DFT results

Compound, Space group, Functional, E_f [eV atom⁻¹]
V3Cr3Ga2, "Pmm2, orthorhombic", DFT (PBE), -0.11